Computed values

- Si dangling bond (backed by two N and one O) with B in place of the Si near the interface of SiO2 on Si3N4, d$_{int}$ = 0.7 Å (in a-Si$_{3}$N$_{4}$, from interface #2): HISS (remark: one site in one model; shallow levels aren't counted) stable charge across the gap of amorphous Si3N4 0.00 e